Relaxed structures from a DFT study of V on Al's site at the threading edge (a-type) dislocation in AlN (P63mc)

They can include metastable forms and reference structures, such as a clean host or a free molecule. Learned potentials proposed many of the starting structures, and made any amorphous part.

The defect in the dipole's cell (Al339N340V, charge +1, net moment 1 μB), relaxed in r2SCAN:
680
Lattice="26.4386 0 -0.0002 1.6211 26.9622 -0.0001 0 0 9.9566" pbc="T T T"
Al 21.035 19.08 0.007
Al 18.092 19.374 0.016
Al 15.096 19.542 0
Al 16.896 22.153 0.005
Al 19.989 22.057 0.096
N 8.991 9.064 1.817
N 18.898 0.199 1.902
N 22.166 0.153 1.899
N 25.464 0.247 1.896
N 2.354 0.417 1.894
N 15.579 0.377 1.9
N 5.677 0.591 1.896
N 12.261 0.573 1.9
N 8.97 0.667 1.899
N 20.554 2.825 1.894
N 23.788 2.828 1.893
N 0.621 2.927 1.894
N 17.308 2.911 1.897
N 3.939 3.096 1.895
N 14.006 3.088 1.898
N 7.3 3.304 1.899
N 10.652 3.304 1.9
N 18.998 5.525 1.892
N 22.178 5.48 1.889
N 25.365 5.516 1.89
N 2.151 5.638 1.894
N 15.792 5.649 1.897
N 5.446 5.855 1.902
N 12.508 5.87 1.904
N 8.985 6.251 1.929
N 20.659 8.191 1.882
N 23.723 8.18 1.881
N 17.617 8.297 1.883
N 26.777 8.268 1.88
N 3.339 8.455 1.876
N 14.634 8.485 1.879
N 6.218 8.743 1.853
N 11.765 8.764 1.854
N 22.199 10.88 1.874
N 25.186 10.929 1.872
N 19.22 10.967 1.878
N 1.692 11.115 1.873
N 16.286 11.166 1.88
N 4.597 11.365 1.868
N 13.383 11.396 1.871
N 7.492 11.619 1.854
N 10.487 11.629 1.855
N 20.732 13.615 1.871
N 23.685 13.579 1.865
N 26.599 13.774 1.87
N 17.83 13.851 1.881
N 3.067 14.018 1.871
N 14.915 14.063 1.879
N 5.994 14.234 1.867
N 8.99 14.314 1.866
N 11.986 14.253 1.87
N 22.221 16.206 1.852
N 25.083 16.414 1.86
N 19.369 16.524 1.884
N 1.537 16.677 1.872
N 16.449 16.74 1.886
N 4.479 16.876 1.872
N 13.5 16.907 1.88
N 7.477 16.983 1.873
N 10.499 16.993 1.875
N 23.549 19.047 1.853
N 20.993 19.159 1.873
N 26.355 19.32 1.866
N 18.081 19.394 1.894
N 2.873 19.509 1.874
N 5.909 19.63 1.878
N 15.095 19.555 1.888
N 8.98 19.68 1.88
N 12.052 19.654 1.883
N 24.061 21.786 1.896
N 20.184 21.906 1.909
N 27.378 22.041 1.888
N 16.927 22.128 1.903
N 4.175 22.209 1.887
N 7.373 22.31 1.887
N 10.552 22.332 1.89
N 13.728 22.271 1.895
N 22.141 24.423 1.913
N 25.493 24.517 1.899
N 18.77 24.632 1.905
N 2.401 24.713 1.893
N 15.458 24.83 1.901
N 5.699 24.877 1.892
N 8.957 24.968 1.894
N 12.197 24.953 1.897
Al 25.839 21.056 2.448
Al 18.917 2.017 2.474
Al 22.17 1.969 2.473
Al 25.443 2.051 2.473
Al 2.313 2.211 2.473
Al 15.622 2.183 2.475
Al 5.649 2.395 2.474
Al 12.295 2.382 2.475
Al 8.974 2.483 2.474
Al 20.578 4.627 2.475
Al 23.778 4.629 2.475
Al 0.564 4.722 2.475
Al 17.369 4.713 2.476
Al 3.838 4.884 2.478
Al 14.109 4.883 2.478
Al 7.195 5.095 2.498
Al 10.754 5.1 2.496
Al 19.103 7.322 2.479
Al 22.188 7.276 2.478
Al 25.279 7.311 2.478
Al 1.91 7.429 2.479
Al 16.052 7.445 2.482
Al 4.91 7.621 2.481
Al 13.067 7.637 2.482
Al 7.739 7.929 2.487
Al 10.25 7.941 2.49
Al 20.686 9.979 2.479
Al 23.707 9.966 2.477
Al 17.693 10.092 2.48
Al 26.714 10.059 2.476
Al 3.23 10.252 2.474
Al 14.753 10.286 2.477
Al 6.13 10.518 2.47
Al 11.855 10.539 2.472
Al 8.992 10.762 2.469
Al 19.219 12.747 2.48
Al 22.2 12.652 2.477
Al 25.193 12.704 2.474
Al 1.688 12.906 2.472
Al 16.303 12.963 2.478
Al 4.597 13.151 2.471
Al 13.391 13.182 2.475
Al 7.511 13.369 2.474
Al 10.473 13.378 2.475
Al 23.706 15.329 2.474
Al 20.715 15.371 2.481
Al 17.835 15.644 2.48
Al 26.611 15.556 2.47
Al 3.071 15.809 2.471
Al 14.919 15.854 2.48
Al 6.006 16.007 2.474
Al 11.975 16.026 2.478
Al 8.99 16.082 2.475
Al 22.223 17.916 2.465
Al 25.05 18.179 2.466
Al 19.454 18.317 2.477
Al 1.462 18.468 2.471
Al 16.529 18.53 2.487
Al 4.427 18.66 2.472
Al 13.541 18.691 2.479
Al 7.457 18.763 2.473
Al 10.507 18.773 2.475
V 22.445 20.591 2.453
Al 18.483 21.153 2.466
Al 2.62 21.281 2.463
Al 15.273 21.336 2.475
Al 5.805 21.411 2.469
Al 12.117 21.439 2.475
Al 8.966 21.464 2.472
Al 23.855 23.61 2.461
Al 20.407 23.686 2.472
Al 27.228 23.824 2.466
Al 17.057 23.921 2.475
Al 4.092 23.995 2.469
Al 7.347 24.099 2.471
Al 10.569 24.124 2.474
Al 13.792 24.063 2.476
Al 22.147 26.27 2.473
Al 25.457 26.333 2.469
Al 18.822 26.443 2.471
Al 2.35 26.506 2.471
Al 15.499 26.633 2.474
Al 5.67 26.672 2.471
Al 8.956 26.769 2.472
Al 12.215 26.757 2.474
N 22.702 20.611 4.248
N 7.708 7.84 4.34
N 10.281 7.847 4.341
N 8.993 10.732 4.326
N 7.52 13.35 4.349
N 23.711 15.312 4.348
N 22.209 17.878 4.328
N 25.045 18.143 4.332
N 18.916 2.034 4.386
N 22.17 1.985 4.385
N 25.444 2.075 4.382
N 2.314 2.24 4.383
N 15.619 2.209 4.386
N 5.653 2.422 4.388
N 12.292 2.406 4.39
N 8.975 2.505 4.39
N 20.58 4.638 4.379
N 23.777 4.642 4.378
N 0.561 4.739 4.379
N 17.373 4.726 4.382
N 3.833 4.906 4.383
N 14.114 4.902 4.386
N 7.214 5.129 4.391
N 10.742 5.129 4.392
N 19.109 7.32 4.371
N 22.188 7.277 4.371
N 25.274 7.312 4.369
N 1.896 7.423 4.366
N 16.067 7.434 4.37
N 4.879 7.597 4.36
N 13.101 7.61 4.362
N 20.683 9.972 4.367
N 23.708 9.961 4.365
N 26.719 10.047 4.363
N 17.687 10.076 4.368
N 3.236 10.232 4.362
N 14.749 10.264 4.367
N 6.135 10.49 4.351
N 11.853 10.509 4.353
N 22.198 12.643 4.361
N 19.205 12.729 4.365
N 25.204 12.69 4.358
N 1.704 12.886 4.36
N 16.289 12.941 4.369
N 4.612 13.131 4.359
N 13.379 13.161 4.363
N 10.467 13.359 4.351
N 20.698 15.35 4.359
N 26.624 15.533 4.354
N 17.817 15.617 4.371
N 3.081 15.79 4.361
N 14.91 15.837 4.371
N 6.014 15.993 4.359
N 11.969 16.012 4.363
N 8.99 16.071 4.359
N 19.42 18.274 4.367
N 1.452 18.452 4.361
N 16.53 18.518 4.381
N 4.423 18.652 4.366
N 13.541 18.683 4.375
N 7.456 18.76 4.367
N 10.507 18.769 4.37
N 25.824 21.067 4.387
N 18.443 21.157 4.386
N 2.606 21.288 4.38
N 15.273 21.339 4.387
N 5.798 21.42 4.377
N 12.12 21.444 4.381
N 8.966 21.472 4.377
N 23.853 23.631 4.391
N 20.382 23.736 4.391
N 27.22 23.848 4.384
N 17.058 23.941 4.396
N 4.089 24.017 4.382
N 7.347 24.118 4.381
N 10.572 24.139 4.383
N 13.795 24.079 4.388
N 22.142 26.281 4.395
N 25.457 26.359 4.386
N 2.35 26.536 4.383
N 18.816 26.481 4.385
N 5.673 26.699 4.384
N 15.498 26.658 4.389
N 8.959 26.791 4.385
N 12.216 26.777 4.387
Al 5.435 5.865 4.938
Al 12.52 5.878 4.938
Al 8.985 6.308 4.859
Al 8.991 9.004 4.939
Al 23.545 18.95 4.947
Al 24.112 21.837 4.946
Al 18.895 0.236 4.964
Al 22.17 0.184 4.962
Al 25.473 0.283 4.961
Al 15.566 0.42 4.965
Al 2.359 0.451 4.961
Al 5.68 0.619 4.96
Al 12.253 0.601 4.962
Al 8.968 0.689 4.96
Al 20.556 2.848 4.962
Al 17.305 2.938 4.961
Al 23.792 2.852 4.96
Al 0.624 2.955 4.959
Al 3.939 3.125 4.957
Al 14.002 3.118 4.959
Al 7.301 3.333 4.952
Al 10.649 3.332 4.952
Al 19.003 5.536 4.96
Al 22.179 5.492 4.961
Al 25.363 5.53 4.958
Al 2.143 5.652 4.954
Al 15.801 5.66 4.955
Al 20.659 8.187 4.965
Al 23.723 8.177 4.963
Al 17.619 8.287 4.965
Al 26.777 8.262 4.962
Al 3.335 8.44 4.962
Al 14.639 8.467 4.964
Al 6.223 8.708 4.953
Al 11.76 8.726 4.954
Al 19.211 10.947 4.969
Al 22.198 10.866 4.967
Al 25.195 10.914 4.965
Al 1.706 11.093 4.962
Al 16.274 11.14 4.966
Al 4.612 11.34 4.959
Al 13.37 11.369 4.963
Al 7.505 11.589 4.958
Al 10.476 11.598 4.959
Al 20.72 13.586 4.972
Al 23.694 13.555 4.968
Al 26.619 13.746 4.962
Al 17.809 13.815 4.97
Al 3.088 13.993 4.96
Al 14.896 14.036 4.967
Al 6.011 14.212 4.961
Al 11.97 14.23 4.965
Al 8.99 14.296 4.961
Al 22.218 16.164 4.971
Al 25.103 16.371 4.963
Al 19.34 16.46 4.978
Al 1.552 16.652 4.962
Al 16.431 16.712 4.975
Al 4.49 16.858 4.964
Al 13.486 16.888 4.971
Al 7.481 16.972 4.964
Al 10.493 16.981 4.966
Al 26.34 19.294 4.967
Al 18.07 19.372 4.994
Al 2.866 19.497 4.966
Al 15.087 19.542 4.979
Al 5.906 19.626 4.966
Al 12.047 19.649 4.97
Al 8.978 19.678 4.966
Al 27.384 22.062 4.963
Al 4.174 22.225 4.964
Al 16.877 22.152 4.983
Al 7.372 22.322 4.964
Al 10.548 22.342 4.966
Al 13.716 22.283 4.971
Al 22.141 24.462 4.973
Al 25.508 24.561 4.963
Al 2.407 24.746 4.963
Al 18.733 24.711 4.978
Al 5.702 24.903 4.963
Al 15.443 24.862 4.97
Al 8.957 24.988 4.963
Al 12.191 24.974 4.966
Al 20.95 18.942 5.061
Al 19.889 22.102 5.094
N 6.218 8.742 6.831
N 11.765 8.765 6.832
N 8.991 9.064 6.795
N 4.598 11.364 6.846
N 13.384 11.396 6.849
N 7.492 11.619 6.832
N 10.487 11.629 6.833
N 20.731 13.616 6.849
N 23.685 13.577 6.842
N 26.602 13.769 6.848
N 3.068 14.018 6.85
N 5.995 14.234 6.845
N 8.99 14.314 6.844
N 11.986 14.253 6.849
N 22.22 16.202 6.825
N 25.093 16.398 6.84
N 23.574 18.998 6.804
N 26.359 19.318 6.847
N 18.896 0.203 6.88
N 22.164 0.153 6.877
N 25.463 0.245 6.875
N 2.353 0.417 6.873
N 15.575 0.385 6.878
N 5.677 0.591 6.875
N 12.259 0.575 6.878
N 8.969 0.667 6.877
N 20.555 2.826 6.872
N 23.788 2.828 6.872
N 0.621 2.926 6.872
N 17.307 2.912 6.875
N 3.938 3.096 6.873
N 14.004 3.091 6.876
N 7.3 3.304 6.877
N 10.651 3.305 6.878
N 18.999 5.526 6.87
N 22.178 5.48 6.868
N 25.365 5.516 6.868
N 2.151 5.638 6.872
N 15.792 5.65 6.875
N 5.446 5.855 6.88
N 12.508 5.871 6.883
N 8.985 6.251 6.908
N 20.659 8.191 6.861
N 23.723 8.18 6.859
N 17.617 8.298 6.862
N 26.777 8.267 6.858
N 3.34 8.454 6.855
N 14.634 8.486 6.858
N 22.199 10.88 6.853
N 25.186 10.928 6.85
N 19.22 10.967 6.856
N 1.693 11.113 6.852
N 16.287 11.167 6.859
N 17.831 13.854 6.861
N 14.915 14.064 6.857
N 19.371 16.534 6.866
N 1.539 16.676 6.851
N 16.45 16.741 6.864
N 4.48 16.876 6.85
N 13.5 16.907 6.858
N 7.478 16.983 6.851
N 10.499 16.993 6.853
N 21.009 19.187 6.873
N 18.08 19.4 6.873
N 2.875 19.509 6.852
N 5.909 19.63 6.856
N 15.093 19.555 6.868
N 8.98 19.68 6.859
N 12.051 19.654 6.862
N 24.014 21.781 6.86
N 20.071 21.964 6.872
N 27.372 22.04 6.869
N 16.903 22.132 6.883
N 4.173 22.209 6.866
N 7.372 22.31 6.866
N 10.55 22.332 6.868
N 13.722 22.272 6.873
N 22.129 24.424 6.891
N 25.487 24.512 6.879
N 2.399 24.712 6.872
N 18.755 24.658 6.886
N 15.452 24.834 6.879
N 5.698 24.877 6.871
N 8.956 24.969 6.872
N 12.195 24.954 6.875
Al 6.13 10.518 7.448
Al 8.992 10.762 7.447
Al 4.598 13.151 7.449
Al 3.073 15.808 7.45
Al 22.239 17.909 7.449
Al 25.057 18.163 7.443
Al 1.465 18.467 7.45
Al 22.612 20.512 7.431
Al 25.834 21.051 7.432
Al 2.618 21.28 7.443
Al 5.804 21.411 7.448
Al 23.84 23.602 7.441
Al 27.224 23.824 7.446
Al 4.091 23.994 7.448
Al 7.347 24.099 7.45
Al 25.454 26.33 7.449
Al 2.349 26.505 7.45
Al 5.67 26.672 7.45
Al 18.917 2.019 7.453
Al 22.17 1.969 7.451
Al 25.442 2.05 7.451
Al 2.312 2.211 7.452
Al 15.62 2.187 7.454
Al 5.649 2.395 7.452
Al 12.294 2.384 7.454
Al 8.974 2.483 7.453
Al 20.578 4.627 7.454
Al 23.778 4.629 7.453
Al 0.564 4.721 7.454
Al 17.369 4.715 7.455
Al 3.837 4.884 7.456
Al 14.108 4.885 7.457
Al 7.195 5.095 7.477
Al 10.753 5.101 7.475
Al 19.103 7.323 7.458
Al 22.188 7.276 7.456
Al 25.279 7.311 7.456
Al 1.91 7.429 7.458
Al 16.052 7.445 7.46
Al 4.91 7.621 7.46
Al 13.067 7.638 7.461
Al 7.74 7.928 7.465
Al 10.25 7.942 7.468
Al 20.686 9.979 7.457
Al 23.707 9.966 7.455
Al 17.693 10.092 7.459
Al 26.714 10.058 7.455
Al 3.23 10.251 7.452
Al 14.753 10.287 7.456
Al 11.855 10.539 7.45
Al 19.22 12.748 7.459
Al 22.2 12.652 7.455
Al 25.194 12.703 7.453
Al 1.69 12.904 7.451
Al 16.304 12.966 7.457
Al 13.391 13.183 7.454
Al 7.511 13.369 7.452
Al 10.473 13.378 7.453
Al 23.707 15.326 7.454
Al 20.716 15.373 7.462
Al 26.616 15.548 7.45
Al 17.838 15.65 7.463
Al 14.921 15.855 7.458
Al 6.007 16.007 7.452
Al 11.975 16.026 7.456
Al 8.99 16.082 7.453
Al 19.463 18.338 7.476
Al 16.531 18.532 7.465
Al 4.428 18.66 7.451
Al 13.54 18.69 7.458
Al 7.457 18.763 7.452
Al 10.507 18.773 7.454
Al 18.46 21.168 7.455
Al 15.264 21.337 7.457
Al 12.114 21.439 7.454
Al 8.965 21.464 7.451
Al 20.383 23.695 7.452
Al 17.05 23.927 7.453
Al 10.569 24.124 7.452
Al 13.79 24.064 7.454
Al 22.144 26.27 7.45
Al 18.816 26.454 7.454
Al 15.497 26.636 7.453
Al 8.956 26.769 7.451
Al 12.215 26.757 7.452
N 19.109 7.32 9.35
N 22.188 7.277 9.349
N 25.274 7.312 9.347
N 1.896 7.423 9.345
N 16.068 7.434 9.348
N 4.879 7.597 9.338
N 13.101 7.61 9.341
N 7.708 7.84 9.318
N 10.282 7.847 9.319
N 20.683 9.972 9.345
N 23.708 9.96 9.343
N 26.719 10.047 9.341
N 17.688 10.077 9.346
N 3.236 10.232 9.34
N 14.75 10.266 9.345
N 6.135 10.49 9.329
N 11.853 10.51 9.331
N 8.994 10.732 9.304
N 22.198 12.642 9.34
N 19.206 12.731 9.344
N 25.204 12.689 9.336
N 1.703 12.886 9.339
N 16.293 12.946 9.348
N 4.612 13.131 9.337
N 13.38 13.162 9.342
N 7.52 13.35 9.327
N 10.468 13.359 9.329
N 23.712 15.309 9.328
N 20.703 15.352 9.338
N 26.623 15.534 9.335
N 3.081 15.791 9.34
N 14.916 15.839 9.35
N 6.014 15.993 9.337
N 11.971 16.013 9.342
N 8.991 16.072 9.338
N 22.228 17.87 9.306
N 25.041 18.147 9.319
N 1.451 18.452 9.34
N 4.423 18.652 9.345
N 7.456 18.76 9.346
N 10.509 18.769 9.348
N 18.916 2.034 9.365
N 22.17 1.984 9.363
N 25.443 2.073 9.361
N 2.313 2.239 9.361
N 15.62 2.207 9.365
N 5.653 2.422 9.367
N 12.292 2.406 9.369
N 8.975 2.505 9.368
N 20.58 4.637 9.358
N 23.777 4.641 9.357
N 0.56 4.739 9.357
N 17.373 4.726 9.36
N 3.833 4.906 9.362
N 14.115 4.901 9.364
N 7.213 5.128 9.37
N 10.742 5.129 9.371
N 17.833 15.632 9.352
N 19.467 18.31 9.357
N 16.545 18.521 9.36
N 13.547 18.683 9.354
N 22.572 20.58 9.373
N 25.796 21.063 9.362
N 18.47 21.166 9.385
N 2.599 21.288 9.359
N 15.282 21.34 9.369
N 5.797 21.42 9.355
N 12.123 21.444 9.36
N 8.967 21.472 9.356
N 23.839 23.616 9.371
N 20.391 23.73 9.378
N 27.216 23.846 9.362
N 17.059 23.941 9.373
N 4.087 24.016 9.36
N 7.347 24.118 9.36
N 10.572 24.139 9.361
N 13.797 24.078 9.366
N 22.143 26.282 9.372
N 25.454 26.352 9.365
N 2.349 26.534 9.362
N 18.818 26.474 9.37
N 5.672 26.699 9.363
N 15.498 26.657 9.368
N 8.959 26.791 9.364
N 12.216 26.777 9.366
Al 8.985 6.308 9.837
Al 18.895 0.234 9.943
Al 22.17 0.183 9.94
Al 25.471 0.28 9.938
Al 2.358 0.45 9.939
Al 15.568 0.416 9.944
Al 5.68 0.618 9.938
Al 12.254 0.6 9.941
Al 8.968 0.689 9.938
Al 20.556 2.847 9.94
Al 17.306 2.937 9.939
Al 23.792 2.852 9.939
Al 0.624 2.954 9.937
Al 3.939 3.125 9.936
Al 14.002 3.117 9.938
Al 7.301 3.333 9.93
Al 10.649 3.331 9.931
Al 19.003 5.535 9.939
Al 22.179 5.492 9.939
Al 25.363 5.529 9.937
Al 2.143 5.651 9.932
Al 15.801 5.66 9.934
Al 5.434 5.865 9.916
Al 12.521 5.878 9.916
Al 20.659 8.187 9.943
Al 23.723 8.177 9.942
Al 17.619 8.288 9.943
Al 26.777 8.262 9.94
Al 3.335 8.44 9.94
Al 14.639 8.468 9.942
Al 6.223 8.708 9.931
Al 11.76 8.727 9.932
Al 8.992 9.004 9.917
Al 19.211 10.949 9.947
Al 22.199 10.866 9.946
Al 25.195 10.913 9.943
Al 1.706 11.094 9.94
Al 16.275 11.143 9.944
Al 4.612 11.34 9.938
Al 13.37 11.37 9.941
Al 7.505 11.589 9.936
Al 10.476 11.598 9.937
Al 23.694 13.555 9.946
Al 26.618 13.747 9.94
Al 17.814 13.824 9.947
Al 3.088 13.994 9.939
Al 14.898 14.038 9.946
Al 6.011 14.212 9.939
Al 11.971 14.231 9.943
Al 8.99 14.296 9.939
Al 22.221 16.171 9.95
Al 25.099 16.376 9.938
Al 1.551 16.653 9.94
Al 4.49 16.859 9.942
Al 13.489 16.888 9.949
Al 7.481 16.972 9.942
Al 10.495 16.981 9.944
Al 23.539 18.978 9.928
Al 26.336 19.297 9.941
Al 2.864 19.497 9.945
Al 5.906 19.626 9.944
Al 12.051 19.649 9.949
Al 8.979 19.678 9.945
Al 24.032 21.804 9.937
Al 27.369 22.058 9.939
Al 4.171 22.224 9.942
Al 7.372 22.322 9.943
Al 10.55 22.342 9.945
Al 13.721 22.282 9.95
Al 22.144 24.462 9.947
Al 25.5 24.548 9.938
Al 2.404 24.743 9.941
Al 5.701 24.902 9.941
Al 15.446 24.86 9.948
Al 8.957 24.988 9.941
Al 12.192 24.973 9.944
Al 20.722 13.59 9.95
Al 19.362 16.49 9.951
Al 16.439 16.715 9.954
Al 18.741 24.694 9.952
